ZrSeS (10-1) [C2/m] by r²SCAN+rVV10 => ionization potential (IP) 6.11 eV
iridium silicide Ir3Si [I4/mcm], (112) surface plane by r²SCAN => E_vac − EF 5.10 eV
SnS with Na impurities at 10^19.08 cm⁻³, grown at 310 °C under conditions corresponding to 1 on a scale from anion-poor (0) to anion-rich (1) by r²SCAN => common logarithm of the number of holes per cubic centimeter 19.53, acceptor ionization energy 0.00141 eV, thermodynamic supersaturation -0.227 eV
Ti3As2S6 [R-3m] by r²SCAN+rVV10 => cell volume per atom 20.1 Å³ per atom
potassium strontium antimonide KSrSb [P63/mmc] by HSE => calculated VBM–CBM gap 1.07 eV
K2PbP4O12 [I-4] by r²SCAN => formation enthalpy -2.34 eV atom⁻¹
thorium diarsenide (100) [Pnma] by r²SCAN+rVV10 => surface formation energy 1.26 J/m²
NaPaO3 [Pnma] by HSE => calculated VBM–CBM gap 5.10 eV